According to GLLB-SC, ordered MgSn0.5Si0.5N2 [No. 121] has a calculated band gap E_g of 2.9 eV.